We ran r²SCAN on carbon-doped GaAlAs<sub>2</sub> (P-4m2) containing 6.8×10²⁰ cm⁻³ of substitutional C_Ga (6.25% of that sublattice) (atomically ordered alloy, neutral dopants on a regular lattice, r2SCAN cell of the dopant-free crystal, SOC off) (remark: not checked against measurements) and found that its shift of the valence band edge on doping (aligned at the host's cores) is -0.013 eV, its spectral weight kept by the valence band edge is 97 %, its share of the valence band edge on C is 0.5 % and its spin splitting of the valence band edge (minority minus majority) is 0.007 eV.

We ran PBEsol on rescaled r2SCAN geometries on an excess fluorine atom in a-Ru<sub>80</sub>P<sub>20</sub> (single cell, most stable site, neighbours Ru 2.13, 2.17, 2.20, 2.48, 2.71 Å, no ZPE) (remark: not checked against measurements; a learned potential made the glass) and found that its solution energy at the most stable site (per atom, from F2 gas) is -0.27 eV.

When the band of the bend of OH bonded to Si (mixed with the Si-O stretch of OH bonded to Si; motion of the slab's own bonds; one mode per cell) at the reacting site after the step O-H* + HfCl4 → O-HfCl3* + HCl on dimerized Si(100)-(2×1) slab with one Si–OH and one Si–H bond per dimer (all Si–OH on the same side of the row) (cell covering 1.2 square nanometres) is calculated with rev-vdW-DF2 (remark: not checked against measurements; the product may have lower forms), the infrared intensity (per cell, field normal to the surface) is 4.0 km/mol.

When interstitial H near the amorphous Al<sub>2</sub>O<sub>3</sub>/β-Ga<sub>2</sub>O<sub>3</sub>(-201) interface (0.2 Å into the β-Ga2O3 from interface 1, bonded to 1 O at charge +1, bonded to 3 Al at charge -1) is calculated with HISS (remark: one site in one model; its depth differs with its charge; the same calculation in HSE06 missed its lab check), the transition level above valence band of β-Ga2O3 (+1/-1) is 5.19 eV.